* InGaZnO₄ (amorphous, low density, 5.24 g/cm³), O atom (bonded to 1 In and 3 Zn; 3.01 Å from the defect) at an O vacancy holding one H (charge -1; as H on metal; the missing O was bonded to 1 In, 1 Ga and 1 Zn; nearest metals Zn at 1.5 Å, Ga at 1.9 Å, In at 2.2 Å, Zn at 2.7 Å and In at 3.1 Å): DFT (r2SCAN) (remark: such values missed their lab check; a learned potential made the glass; metals trap two of the electrons, and in HSE06 such forms are almost never as stable as charge +1) ¹⁷O NMR quadrupolar coupling parameter C_Q 1.73 MHz, asymmetry parameter η of the electric field gradient tensor 0.29